The point defect Al_Ca in CaZnF₄ (Cmmm) (1 in 4) was studied in GGA-PBEsol (remark: doubtful), where its net spin magnetisation per cell equals 0.077 μB and its maximum spin magnetic moment on a single atom equals 0.011 μB. The point defect Cl_S (site 1 of 6) in CdZn₅S₆ (P3m1) (1 in 18) was studied in vdW-DF-cx (remark: doubtful: it includes the strain energy of another functional's geometry), where its ΔE_sub equals 1.54 eV. Co₂PtNiAl₄ (P4/mmm) was studied in PET-OMat-S (machine-learned potential), where its softest optical mode frequency at q = 0 (negative if unstable) equals 67.16 cm⁻¹. The point defect Liᵢ (q = 0) in Sn₃Si₅ (P4̄3m) (32-atom cell, Sn-rich) was studied in GGA-PBEsol (remark: doubtful: it includes the strain energy of another functional's geometry), where its formation energy equals -0.06 eV. Within r²SCAN, the (0 1 0) surface plane of YIn₂GaN₄ (Cm) (5.4 Å film) is found to have a mean nearest-neighbour distance of 2.011 Å, a film thickness (nucleus to nucleus) of 3.860 Å and a min. internuclear distance of 1.842 Å. Within GGA-PBEsol, the (0 1 0) surface plane of Ta₂O₅ (Cmmm) (6.5 Å film) is found to have an ionisation energy of 5.65 eV. Ge3Si (P-1) was studied in rev-vdW-DF2, where its calculated largest energy gap near the Fermi level equals 0.302 eV and its calculated HOMO-LUMO energy gap ΔE_HL equals 0.302 eV. The (0 0 1) surface plane of Pd₂Ni₃ (Immm) (6.8 Å film) was studied in GGA-PBE, where its total magnetic moment per atom equals 0.59 μB per atom. The point defect V_Ir (q = 0) in IrTe₂ (P3̄m1) (27-atom cell, Ir-rich) was studied in PBE+D3(BJ), where its formation energy equals 1.76 eV. Within GGA-PBEsol, the (0001) surface plane of Fe₂Mn (P3̄m1) (11.9 Å film) (remark: not the ground state; doubtful) is found to have an electronic DOS in a window of about ±0.2 eV centered on the Fermi energy of 1.278 states/eV per atom, a spin polarisation near the Fermi level of -3.35 % and a maximum spin magnetic moment on a single atom of 0.846 μB. Within GGA-PBE, ScAl₂N₃ (P3m1) is found to have a calculated largest energy gap near the Fermi level of 2.950 eV and a calculated HOMO-LUMO energy gap ΔE_HL of 2.950 eV. Within GGA-PBE, the (101̄0) surface plane of MgSiP₂ (R3̄m) (4.1 Å film) is found to have an electronic DOS in a window of about ±0.2 eV centered on the Fermi energy of 0.397 states/eV per atom. Within GGA-PBEsol, the (100) surface of MgPb (C2/m) (11.0 Å film) is found to have a mean nearest-neighbour distance of 3.115 Å, a film thickness (nucleus to nucleus) of 8.206 Å and a min. internuclear distance of 3.069 Å. Within GGA-PBE, the (0 0 1) surface plane of Nb (8.2 Å film) (remark: doubtful: it includes the strain energy of another functional's geometry) is found to have a surface energy γ of 2.34 J/m2. In the lab, Nb (Im-3m) shows a mean surface energy of 2.21 J/m² (at melting point, in vacuum, zero creep). ScTaNb2Re2 (Imm2) was studied in GGA-PBE, where its mean interatomic distance between tantalum and its 6 nearest neighbouring atoms equals 3.098 Å. An isolated sheet of GaAlTe₂ (P3m1) (1 layer) was studied in PBE+D3 (remark: doubtful), where its electron affinity χ equals 3.44 eV. Within LDA, the (0 0 1) surface plane of NbAl₁₂ (Im3̄) (11.4 Å film) (remark: doubtful: it includes the strain energy of another functional's geometry) is found to have a surface energy γ of 1.29 J/m2. The (1 1 0) surface plane of zinc-blende MgSe (10.5 Å film) was studied in rSCAN (remark: doubtful: it includes the strain energy of another functional's geometry), where its surface energy γ equals 0.53 J/m2. CaY2Te2Se2 (P2/m) was studied in r²SCAN, where its maximum zone-centre phonon frequency ω_max of the modelled cell equals 218.6 cm⁻¹ and its mixing energy relative to CaY₂Te₄ and CaY₂Se₄ in the P2/m structure equals 7.166 meV/atom. The point defect Hᵢ (q = 0) in InAl₂As₃ (P3m1) (54-atom cell, from the pure elements) was studied in PET-OMat-S (machine-learned potential), where its formation energy equals 1.11 eV. BN (Fmm2) was studied in LDA, where its electron band mass equals 0.46 m₀. Within revPBE, LaYAl₂O₆ (R32) (remark: doubtful) is found to have a m_h* (harmonic average over directions) of 1.012 m₀. Within r²SCAN, the point defect V_Al (q = 0) (next to 9 Al and 3 Cu) in TaCuAl₁₀ (P1̄) (36-atom cell, from the pure elements) (remark: doubtful: it includes the strain energy of another functional's geometry) is found to have a formation energy of 0.25 eV. Cl substituting for Se (site 3 of 4) in Hf3ZrSe8 (P-3m1) (1 in 24) was studied in LDA, where its calculated HOMO-LUMO energy gap ΔE_HL equals 0.000 eV.